* Cs2Rb2HgSb2 (R-3m): r²SCAN mean electron effective mass 0.29 m_e
* ScInS3 (P2/m): r²SCAN mean electron effective mass 0.43 m_e
* GaInS₃ (Cmc2₁, orthorhombic), +1.2% isotropic strain within the (010) plane: r2SCAN+rVV10 mean electron effective mass 0.23 m_e
* LiICl₂ (P6₃/mmc, hexagonal), at p = 1 GPa: HSE mean electron effective mass 0.51 m_e
* Ag₄SiGeS₆ (Cm, monoclinic), at p = 2 GPa: MS1 mean electron effective mass 0.25 m_e
* FeCaSrN₂ (C2/m, monoclinic), ε_[100] = -0.75%, uniaxial: GGA-PBEsol (remark: doubtful) mean electron effective mass 3.24 m_e
* C6H6N2O2 (Pna21), at 4 GPa: r2SCAN+D3(BJ) mean electron effective mass 2.12 m_e
* CaSe (Pm-3m): WC mean electron effective mass 0.45 m_e
* MnZn₆O₈ (Fm-3m, cubic): GGA-PBEsol mean electron effective mass 0.25 m_e
* Cl (Cmce, orthorhombic), +2.25% [100] uniaxial strain, lateral dimensions fixed: LDA mean electron effective mass 1.95 m_e
* C8H9NSe (P-1), -0.75% biaxial strain in the (001) plane: r2SCAN+D3(BJ) mean electron effective mass 1.66 m_e
* C₆H₁₂N₂O₄Sn (C2/c, monoclinic): rVV10 (remark: doubtful) mean electron effective mass 6.47 m_e